Calculated properties

| formula | symmetry | functional | calculated VBM–CBM gap [eV] |
|---|---|---|---|
| CaCu₃Cr₂Sb₂O₁₂ | Pn-3, no. 201 | HSE06 | 3.29 |